Simulation summary

Within DFT (r2SCAN), SrRuH8 (I4mm, no. 107) (without spin polarization) is found to have a volume per atom of 9.2 Å^3/atom.
Within DFT (r2SCAN), Ca5Ir2Ge (I4/mcm, no. 140) is found to have a ΔEf of -0.48 eV/atom.